Simulation summary

Formula, Space group, System, Theory, Remark, Result
PdAuIn2, P-3m1, +3% biaxial strain in the (0001) plane, DFT (PBEsol), -, "DOS near EF (about ±0.2 eV) 0.411 states/eV per atom; mean Fermi velocity ⟨vF⟩ 9.461 10⁵ m/s; strain energy 16.73 meV per atom; average in-plane normal stress (+ tensile, − compressive) 4.180 GPa"
Mg3HgSe4, "R-3m, #166", -, r2SCAN meta-GGA, -, CBM effective mass 0.28 m₀
LiZrPdGa, "F-43m, #216", -, PET-OMAD-S+D3(BJ) (machine-learned potential), -, longitudinal acoustic velocity (polycrystalline average) 5.077 km s⁻¹; polycrystalline transverse sound velocity 2.593 km s⁻¹; Debye characteristic temperature from elastic data 352.3 K
Pd10CdIn, "C2/m, #12", -, DFT-LDA, doubtful: it includes the strain energy of another functional's geometry, enthalpy of formation -0.23 eV/atom